Task: estimate the PET-OMat-S (machine-learned potential) result for ordered Zr₀.₅Ti₀.₅O₂ (space group I4̄m2) (-1% biaxial strain in the (001) plane).
Answer: energy relative to the unstrained cell 2.156 meV/atom and mean in-plane stress, positive in tension -2.573 GPa